Calculated properties

the reaction CH2C* → CHC* + H* on Ir(111) precovered with 3.9 N per nm², 1.03 nm² cell by rev-vdW-DF2 -> C-H distance in the transition state (breaking bond) 1.64 Å, magnitude of the transition state's imaginary frequency (rigid slab) 982 cm-1, net Bader charge on the adsorbate in the transition state -0.35 e, zero-point correction to the forward barrier -0.20 eV
surface reaction CH₂CH(O)CCH* + O* ⟶ CHCCH(CH)O* + OH* on the Rh(100) slab by rev-vdW-DF2 -> C-H distance in the transition state (breaking bond) 1.36 Å, H-O distance in the transition state (forming bond) 1.32 Å, magnitude of the transition state's imaginary frequency (rigid slab) 1545 cm-1, net Bader charge on the adsorbate in the transition state -1.49 e, zero-point correction to the forward barrier -0.15 eV